## unsupported 4-cation-layer slab model of the rutile (P42/mnm) TiO2 (110) surface, 2×1 lateral supercell (A = 38 Å²), top and bottom surfaces each carrying 5 H2O
LDA on r²SCAN+rVV10 geometries results
remark: not checked against measurements; these methods wrongly put other TiO2 phases below rutile
excess energy over bulk rutile (space group P42/mnm) and isolated H2O at 0 K: -477.7 meV per cation